Calculated properties

Task: estimate the PBE result for the potassium manganese selenide KMnSe2 (No. 119).
Answer: magnetic moment per atom 1.0 μB per atom

Task: estimate the r2SCAN result for LiTlHgTe2 (I-4m2).
Answer: magnetic moment per atom 0.0 μB per atom

Q: What does r2SCAN+rVV10 give for the hafnium tin selenide Hf5Sn2Se12 (No. 166)?
A: The magnetic moment per atom is 0.0 μB per atom.

Q: What does r2SCAN+U give for the sodium copper nickel fluoride NaCuNiF6 (No. 84)?
A: The magnetic moment per atom is 0.0 μB per atom.

Q: What does r2SCAN+rVV10 give for Ba4Gd4Th12As19 (R3m) (remark: the magnetic order is undecided)?
A: The magnetic moment per atom is 0.4 μB per atom.

Task: estimate the r2SCAN result for the gadolinium tin sulfide Gd2SnS5 (No. 55).
Answer: magnetic moment per atom 0.0 μB per atom

Task: estimate the r2SCAN result for Eu2C6SF (No. 156).
Answer: magnetic moment per atom 1.4 μB per atom

Task: estimate the r2SCAN+U+rVV10 result for MnMoBr5 (C2/m).
Answer: magnetic moment per atom 0.0 μB per atom

Q: What does r2SCAN+rVV10 give for NaAcSe2 (P-3m1)?
A: The magnetic moment per atom is 0.0 μB per atom.

Task: estimate the r2SCAN result for the strontium ruthenium arsenide SrRu2As2 (No. 139).
Answer: magnetic moment per atom 0.0 μB per atom

Task: estimate the r2SCAN result for H2SiO2 (No. 178).
Answer: magnetic moment per atom 0.0 μB per atom

Q: What does r2SCAN give for CaNbF6 (Fm-3m)?
A: The magnetic moment per atom is 0.0 μB per atom.

Task: estimate the r2SCAN+rVV10 result for Ca4La2SiTe5 (No. 164).
Answer: magnetic moment per atom 0.0 μB per atom

Task: estimate the r2SCAN+rVV10 result for tetragonal potassium hexafluoroantimonate (No. 132).
Answer: magnetic moment per atom 0.0 μB per atom

Task: estimate the r2SCAN result for In4PbBi5 (I-4).
Answer: magnetic moment per atom 0.0 μB per atom

Q: What does r2SCAN+rVV10 give for BaMn2OS2 (No. 123)?
A: The magnetic moment per atom is 0.0 μB per atom.